Computed values

crystal; space group; method; remark; excess enthalpy over a mechanical mixture of I4/mmm Ca2GeO4 and I4/mmm Ca2PbO4 [meV/atom]
orthorhombic Ca4PbGeO8; Cmmm; PBEsol+D3(BJ); doubtful: it includes the strain energy of another functional's geometry; 13.31